Computed values

Task: estimate the harmonic transition-state theory on RPBE//rev-vdW-DF2 result for the Ru(C$_{2}$H$_{5}$)(CO)$_{2}$* fragmentation step giving Ru(C$_{2}$H$_{5}$)(CO)* + CO* on an Ru(10$\bar{1}$1) slab.
Answer: log10 k$_{f}$(200 °C) in s⁻¹ 12.8, log10 k$_{f}$(300 °C) in s⁻¹ 12.8, log10 k$_{f}$(400 °C) in s⁻¹ 12.8 and log10 k$_{b}$ (s⁻¹ per site, unit coverages) at 300 °C 9.7

Q: What does harmonic transition-state theory on r2SCAN+rVV10//rev-vdW-DF2 give for the reaction RhCp(CO)2* → RhCp(CO)* + CO* on Rh(111) precovered with 3.8 NH per nm² (1.57 nm² surface supercell) (remark: the same calculation in rev-vdW-DF2 missed its lab check on clean surfaces' barriers; the slab's lower magnetic state isn't used; may be too fast, as any rise to the separated fragments isn't counted)?
A: The log10 k$_{f}$(200 °C) in s⁻¹ is 9.8, the log10 k$_{f}$(300 °C) in s⁻¹ is 10.3, the log10 k$_{f}$(400 °C) in s⁻¹ is 10.7 and the log₁₀ of the reaction probability per gas-surface collision at 300 °C, without blocking by the layer is 0.0.